First-principles data

| crystal | space group | case | method | remark | result |
|---|---|---|---|---|---|
| monoclinic W2ZrTa | P2/m, #10 | on the lattice of TaNbW2 | DFT-PBEsol | - | electronic DOS in a window of about ±0.2 eV centered on the Fermi energy 1.044 states/eV per atom; mean Fermi velocity ⟨vF⟩ 4.546 10⁵ m/s |
| Al2Ni | Fm-3m | on the lattice of Al2Cu | WC | - | total magnetic moment per atom 0.00 Bohr magnetons per atom |
| cubic HgKCl3 | Pm-3m, #221 | - | revPBE+D3(BJ) | doubtful | electronic DOS in a window of about ±0.2 eV centered on the Fermi energy 0.052 states/eV per atom |
| TaPtAl2 | Pmc21 | +2% uniaxial strain along [001], other dimensions held | DFT-PBEsol | - | electronic DOS in a window of about ±0.2 eV centered on the Fermi energy 0.502 states/eV per atom; total energy per atom referenced to zero strain 4.047 meV atom⁻¹; stress along the uniaxial loading direction (positive for tension) 4.067 GPa |
| gallium monoselenide | - | sheet | DFT-PBEsol | - | CBM depth below vacuum 3.74 eV |
| orthorhombic MoWO6 | Amm2, #38 | at 6 GPa | PET-OMat-S (machine-learned potential) | - | volume 13.9 A^3/atom |
| trigonal InBNP | P3m1, #156 | at 12 GPa | DFT-PBE | - | lowest zone-center optical phonon frequency (negative if imaginary) 122.3 1/cm |
| tetragonal Ca2OS | P-4m2, #115 | - | rev-vdW-DF2 | without LO-TO splitting | highest optical phonon frequency at Γ 340 1/cm |
| tetragonal CuW | P4/nmm, #129 | +1.6% biaxial strain in the (100) plane | PET-MAD-S 1.6 (machine-learned potential) | - | volume 14.3 A^3/atom |
| tetragonal Sn3CdO4 | P4mm, #99 | on the lattice of MgSn3O4 | DFT (LDA) | doubtful: the gap is so narrow that the bands may be inverted | hole conductivity effective mass (directional harmonic mean) 0.768 mₑ |
| tetragonal Ni2CaK3F9 | P4/mmm, #123 | - | DFT (r2SCAN) | - | maximum spin magnetic moment on a single atom 1.780 μ_B |
| NbSe2 | - | sheet, +1.5% biaxial strain in its plane | MACE-MPA-0 (machine-learned potential) | - | total energy per atom referenced to zero strain 4.503 meV atom⁻¹; average in-plane stress (tensile positive) 1.360 N/m |